Simulation summary

gaseous SnCl3I⁺, doublet, cation of: trichloroiodotin / ωB97X-D3(BJ) / largest Cl-Sn-I angle: 105 degrees